{"compound": "Ir2Rh", "space_group": "I41/amd", "system": "(001) surface, 5.7 Å film", "method": "optB86b-vdW", "remark": "doubtful: it includes the strain energy of another functional's geometry", "specific surface energy [J/m²]": 3.13}
{"compound": "Cd4SSe3", "space_group": "P3m1", "system": "neutral S vacancy (site 2 of 2), 48-atom cell, from the pure elements", "method": "r2SCAN+SOC", "remark": "doubtful: it includes the strain energy of another functional's geometry", "E_f [eV]": 3.24}
{"compound": "SrZnO2", "space_group": "P3_121, trigonal", "system": "N atom occupying an O lattice site, site fraction 1/18", "method": "PBEsol", "net magnetic moment of the simulation cell (spin only) [μB]": 1, "maximum local spin moment [μB]": 0.539}
{"compound": "ordered Cd0.25Hg0.25Zn0.5S0.75Se0.25", "space_group": "Cm, monoclinic", "method": "r2SCAN", "calculated band-gap energy [eV]": 1.21}